## CdAl2SeS3 in P1
r2SCAN results
net moment: 0.00 μB/atom

## ordered CoTe0.5Se0.5 in P4mm
r²SCAN+rVV10 results
net moment: 0.00 μB/atom

## Tl3(CO3)Cl in Cm
PBEsol results
net moment: 0.00 μB/atom

## V5O4F2 in P-3m1
r²SCAN+rVV10 results
remark: the magnetic order is undecided
net moment: 0.00 μB/atom

## ScFe2Ga in Fm-3m
PBE results
net moment: 0.00 μB/atom

## Ba2CoMnO6 in Cmc2_1
r²SCAN+U results
net moment: 0.00 μB/atom

## RbBe2CN3 in C2/c
r²SCAN+rVV10 results
net moment: 0.00 μB/atom

## ordered In0.4Al0.6Sb0.2As0.8 in C2
r²SCAN+rVV10 results
net moment: 0.00 μB/atom

## Rb3Ag3P2 in R-3m
r2SCAN results
net moment: 0.00 μB/atom

## Cs2K2P2O7 in Cm
r2SCAN results
net moment: 0.00 μB/atom

## CoAlO2(OH)2 in P2_1/m
r²SCAN+rVV10 results
net moment: 0.00 μB/atom

## zinc disulfate in P1
HSE06 results
net moment: 0.00 μB/atom